Computed values

Within PBEsol, tetragonal Nb2IrPd intermetallic (P4/mmm) is found to have a bulk modulus of 240 GPa.

trigonal MgCd3Hg2S6 (magnesium cadmium mercury sulfide) (P3m1) (uniaxial strain ∥ [11-20]: +0.8%) was studied in r2SCAN, where its volume equals 25.2 Å³ per atom.